Computed values

Within LAK on r2SCAN geometries, an O atom (bonded to 1 In, 2 Ga and 1 Zn at 1.86 to 2.22 Å) in non-crystalline InGaZnO4 formed by cooling at 270 kelvin per picosecond (quenched, defect-free, sample ID 1) (remark: such values missed their lab check; a learned potential made the glass) is found to have a ¹⁷O quadrupole coupling C_Q (eQV_zz/h) of -3.41 MHz.